First-principles data

bare TiN(100), reaction [C6H5N]H* + InCp → [C6H5N]In* + CpH (InCp = (cyclopentadienyl)indium) at a full inhibitor layer of aniline (bound by aniline → C6H6N* + ½ H2; 4.5 per nm²), less one molecule per cell,, 1.78 nm² cell, gas at 10 Pa
functional: transition-state theory on optB88-vdW//r2SCAN+rVV10
remark: not checked against measurements; with estimated vibrations
lg(k_rev/s⁻¹), T = 250 °C: 5.1
−k_B d ln k_des/d(1/T) of the gaseous product at 250 °C: 0.71 eV
base-10 logarithm of the product desorption rate constant in s⁻¹ at 250 °C: 9.8
log10 of the reaction probability per surface collision at 250 °C: -12.3